crystal & space group & case & theory & remark & result \\
\hline
freestanding (001)-oriented HfO$_2$ thin film 6 cation layers thick, cut from the ferroelectric orthorhombic Pca2_1 phase & - & polar axis along c, 1×2 cell of 52 Å² with 1 Mg on Hf sites in the middle layers, 1 O vacancy, and 2 each of OH⁻ added on the positive face and H⁺ on the negative face & r2SCAN+rVV10 & not checked against measurements; the doped film is only metastable; includes a lasting rearrangement of the host; sensitive to the arrangement of H; the k-mesh can miss a band edge & IP (P⁻ surface) 6.90 eV; electron affinity of the positive polar surface 2.36 eV; electron affinity of the negative polar surface 2.61 eV \\
a single Ti adatom at an A step (with a square microfacet) of Ir(111) & - & - & r2SCAN+rVV10 & - & closest Ir contact distance at the base of the step 2.45 Å; Bader charge at the step's foot 1.47 e; size of the Hirshfeld local spin moment at the step foot 0.00 μB \\
pristine tungsten (110) substrate & - & Ru atom (in C8H10O2Ru; bonded to 6 C, and to 2 W of the surface) of the adsorbed product of the step Ru(dmbd)(CO)3 → Ru(dmbd)(CO)2* + CO* (dmbd = 2,3-dimethylbutadiene), surface coverage 0.88 nm⁻² & r2SCAN ΔSCF on r2SCAN+rVV10 geometries & not checked against measurements; the product may have lower forms; less sure for a transition metal in a compound & core-level Ru 3d5/2 binding-energy shift (relative to Ru bonded to 7 C in gaseous Ru(dmbd)(CO)3, after adding the adsorbate-free surface's work function) -2.16 eV; initial-state part of the Ru 3d5/2 shift (relative to Ru bonded to 7 C in gaseous Ru(dmbd)(CO)3, after adding the adsorbate-free surface's work function) 0.45 eV; final-state (screening) part of the Ru 3d5/2 shift (relative to Ru bonded to 7 C in gaseous Ru(dmbd)(CO)3, after adding the adsorbate-free surface's work function) -2.61 eV \\
elementary step CH$_2$NH* → CHNH* + H* on the Al/Cu-terminated θ-CuAl$_2$(101) surface & - & - & RPBE//rev-vdW-DF2 & not checked against measurements & ΔE$_{rxn}$ (species adsorbed separately) 0.40 eV \\
(101) surface of α-cristobalite SiO$_2$ with a single-silanol density of 4.9 nm⁻² & - & B atom (in BCl; bonded to Cl, and to 2 O of the surface) of the adsorbed product of the step O-H* + O-BCl2* → (O)2BCl* + HCl (earlier: BCl3 binds at O-H and loses Cl as HCl), surface coverage 0.61 nm⁻² & HSE06 ΔSCF on r2SCAN+rVV10 geometries & not checked against measurements; the product may have lower forms & shift in B 1s core ionisation energy relative to boron attached to 3 Cl in BCl$_3$ gas -0.62 eV \\
the aqueous half-reaction [TiOCl3(OH)]²⁻ + H2O + H⁺ + e⁻ ⇌ [TiCl3(OH)2(H2O)]²⁻ & - & - & PBE0-D3(BJ)/SMD//B3LYP-D4 with no outer waters & the same calculation in ωB97M-V/SMD missed its lab check; the method's mean absolute error on like measurements is 0.38 V & E°_red (vs. SHE) -0.39 V \\
β-Si$_3$N$_4$ & - & pair made of a Si antisite on the N site and a B atom occupying a Si lattice site, on N bonded to 3 Si at 1.74 Å on average, magnetization 1 μB per cell at charge -1 and 0 μB per cell at charge -2, not the lowest-energy form at charge -1 & HISS & one charge is never the lowest (negative U); the same atoms are lower as another defect; such barriers missed their lab check, and real ones can be far lower & classical activation energy for electron capture at charge -1, from the CC diagram 0.74 eV; Marcus barrier for conduction-band electron capture by the -1 charge state 0.53 eV \\
Si & - & pair made of substitutional Te and substitutional In, charge 0, spin 1/2, about C3v symmetry, nucleus: In with 3 Si at 2.50 Å and 1 Te at 2.85 Å, part of the defect, 4.35 Å from the atom with the most spin & DD-PBE0 on HSE06 geometries & the cell is far too small for this state; the isotropic part lacks core polarization & isotropic hyperfine coupling constant a$_{iso}$ for ¹¹⁵In 36.6 MHz; anisotropic ¹¹⁵In hyperfine interaction constant b (A∥ = a + 2b) 4.18 MHz \\
rhombohedral Sb$_2$Te$_3$ & R$\bar{3}$m & Bi atom occupying a Te lattice site, Wyckoff 6c, CN = 3 (Sb), d$_{avg}$ = 3.00 Å, growth conditions minimizing the formation energy, with μ_Bi − μ_Bi(element) = -0.34 eV and μ_Te − μ_Te(element) = -0.22 eV & r2SCAN+rVV10 with HSE06 band edges + a hydrogenic model with r2SCAN's band mass & an unsure finite-size correction; not checked against measurements & ΔE$_f$(q = 0) with the Fermi energy at the VBM 0.55 eV \\
pristine molybdenum (110) substrate & - & C atom (bonded to N and 3 C) of intact adsorbed tBuNH2, surface coverage 0.89 nm⁻² & PBEsol ΔSCF on r2SCAN+rVV10 geometries & not checked against measurements & core-level C 1s binding-energy shift (relative to C bonded to N and 3 C in gaseous tBuNH2, after adding the adsorbate-free surface's work function) -0.22 eV \\
a (111) superlattice of perovskite CaTiO3 and CaZrO3 & - & 1 and 1 cation planes in turn, stress-free, space group P21/c, pseudocubic axes a ≤ b ≤ c & DFT-PBEsol & the same calculation in r2SCAN+rVV10 missed its lab check & soft phonon frequency for polarization along a 113 cm-1; ω$_{soft}$ (E ∥ b) 180 cm-1; soft TO mode frequency for E ∥ c 180 cm-1; ratio of the soft-mode dielectric strength to the ionic permittivity along a 0.34; soft-mode fraction of the ionic dielectric tensor component ε$_{ion}$,bb 0.34; soft-mode dielectric strength normalised to the sum over all polar phonons (E ∥ c) 0.34 \\
H interstitial in an amorphous In-W mixed oxide (In:W = 5:1 by moles of metal) & - & averaged over O sites coordinated by 1 In & DFT-r2SCAN & a learned potential made the glass; not checked against measurements & energy relative to the mean O site, charge state +1 0.12 eV \\
amorphous Al$_2$O$_3$ with 7.2 OH groups/nm² & - & surface O atom (bonded to H and Al, and to Zr of the adsorbate; 0.5 Å below the adsorbate-free surface's top heavy atom) beside reacted ZrCp(NMe2)3 (turned into C11H24N3Zr (with H from the slab, on O)), surface coverage 0.45 nm⁻² & r2SCAN ΔSCF on r2SCAN+rVV10 geometries & its lab check passed, but had no case like this; one small patch, and a learned potential made the glass; the surface is metastable, as it has a lower form; other products may be lower & binding energy E$_b$ of the oxygen 1s level with respect to the vacuum level of the surface without adsorbates (calibrated to one measured line) 537.12 eV; E$_B$(O 1s) − E$_B$(substrate O 1s) 1.09 eV; initial-state O 1s chemical shift referenced to the substrate signal 0.86 eV; final-state component of the O 1s CLS (referenced to the substrate line) 0.23 eV \\
a P vacancy with added H near the interface of Al2O3 on In-terminated InP(001) & - & 2.0 Å into the InP from interface 1, the upper cation-terminated (001) face of InP against Al2O3 & DFT-r2SCAN & one site in one model; the passivant doesn't stay bonded at the defect; its depth differs with its charge; this method missed its lab check & O–H interatomic distance, q = +2 0.986 Å; harmonic wavenumber of the O-H stretching vibration for charge state +2 3298 cm-1; fundamental O-H stretch frequency (anharmonic), charge state +2 2967 cm-1; harmonic O-D bond-stretching wavenumber, charge state q = +2 2401 cm-1; anharmonic O-D LVM wavenumber, q = +2 2228 cm-1 \\
S-site-doped 2H-MoS$_2$ (P63/mmc) with an atomic ratio F/(S + F) of 2.08% (7.7×10²⁰ cm⁻³) & - & bulk layered, fixed cell of the undoped crystal (r2SCAN+rVV10), periodic neutral dopants, mirror-only m site, SOC excluded & TASK on r2SCAN+rVV10 geometries & not checked against measurements; another form is close in energy, and other methods may prefer it; other states lie between the host-like edges; the band edge that is followed isn't the host's outermost in this method & theoretical doping-induced change in the separation of the host-like conduction and valence band edges 0.020 eV \\
the gas-phase ligand exchange W(CH3)3F3 + Al(CH3)3 → W(CH3)4F2 + Al(CH3)2F & - & - & r2SCAN-D4//ωB97X-D3(BJ) & not checked against measurements & heat of reaction ΔH at 298 K -38.5 kJ mol⁻¹ \\